[r2SCAN+rVV10] orthorhombic Bi₃SiS₆ (Cmc2₁, orthorhombic): (ρλ)_max (worst transport axis) = 60.2 ×10⁻¹⁶ Ω m²